Computed values

With rev-vdW-DF2, we obtain for AlClF adsorbed on Al-terminated Al3Ta(110) (remark: this method missed its lab check) a reaction energy to form it from solid aluminum and gaseous HCl, HF and H₂ of -3.44 eV.

With r²SCAN, we obtain for V_O near the a-Al₂O₃/a-In₃GaZn₂O₈ interface (4.2 Å into a-In₃GaZn₂O₈ from interface 2, 3 In neighbors, EF = E_VBM(a-In₃GaZn₂O₈), O₂ molecule reference) (remark: one site in one model; not checked against measurements) a formation energy (q = +1) of 2.43 eV and a formation energy (q = 0) of 3.61 eV.

With r²SCAN+rVV10//rev-vdW-DF2, we obtain for SiH2I adsorbed on Si-terminated TiSi(210) (axes b < c < a) (remark: the same calculation in rev-vdW-DF2 missed its lab check; some starts fell apart, so it may be short-lived) a formation energy taking SiH₄(g), HI(g) and H₂(g) as reference states of -2.15 eV.

With HSE06, we obtain for H interstitial in amorphous In-Ga-Zn-O (In:Ga:Zn = 2:1:1) (mean over 8 sites with 3 In around the hydroxyl's O, Fermi level at the conduction band minimum, against ½H2) (remark: a learned potential made the glass; not checked against measurements) a defect formation energy, q = +1 of -0.78 eV.

Calculations on cyclo[CH₂CH₂CH₂CHCHCH] adsorbed on RuSi(110) (CsCl structure) with mixed Ru/Si termination with rev-vdW-DF2 (remark: this method missed its lab check) yield a formation energy with CH₄(g) and H₂(g) as reference states of 4.83 eV.

Calculations on BNB/Ir(211) with RPBE//rev-vdW-DF2 (remark: the same calculation in rev-vdW-DF2 missed its lab check) yield a formation energy taking BH₃(g), NH₃(g) and H₂(g) as reference states of -2.66 eV.

With r²SCAN+rVV10//rev-vdW-DF2, we obtain for Al(N(CH₃)₃) adspecies on the (111) surface of Al/Sc-terminated Al₃Sc (remark: the same calculation in rev-vdW-DF2 missed its lab check) a reaction energy to form it from solid aluminum and gaseous CH₄, NH₃ and H₂ of 1.74 eV.

Calculations on a single F-for-O substitution in an amorphous oxide with cation composition In:Ga:Zn = 4:1:1 (fourfold O site in the pristine host with Ga at 2.07 Å and In at 2.18, 2.19 and 2.20 Å, EF = EC, ½F₂ and ½O₂ as references) with r²SCAN (remark: a learned potential made the glass; not checked against measurements; one site in one model; in a larger cell the conduction band may take its electrons) yield a defect formation energy, q = -1 of 2.13 eV.

Calculations on Al(C₂H₅)F on the γ-TiAl(110) surface terminated by Al with r²SCAN+rVV10//rev-vdW-DF2 (remark: the same calculation in rev-vdW-DF2 missed its lab check; the slab's lower magnetic state isn't used) yield a reaction energy to form it from solid aluminum and gaseous CH₄, HF and H₂ of -1.38 eV.

Calculations on an O vacancy near the interface of amorphous Al2O3 on amorphous InGaZn4O7 (1.3 Å into the amorphous Al2O3 from interface 2, at a site bonded to 2 Al + 1 In, Fermi level at the VBM of amorphous InGaZn4O7, against O2 molecules) with HISS (remark: one site in one model; includes a wider rearrangement of the stack; a lower structure may be missing; not checked against measurements) yield a formation energy (q = +2) of -2.74 eV.

With r²SCAN+rVV10//rev-vdW-DF2, we obtain for Ru(CO)₂/Ru(101̄5) (remark: the same calculation in rev-vdW-DF2 missed its lab check) a reaction energy to form it from solid ruthenium and gaseous CH₄, H₂O and H₂ of 2.16 eV.

Calculations on SiCl₂OCH(CH₂N(CH₃)₂)(CH₃)* on NiSi(111) (Ni/Si termination) with RPBE//rev-vdW-DF2 (remark: the same calculation in rev-vdW-DF2 missed its lab check) yield a formation energy (against CH4(g), NH3(g), H2O(g), SiH4(g), HCl(g) and H2(g)) of 3.56 eV.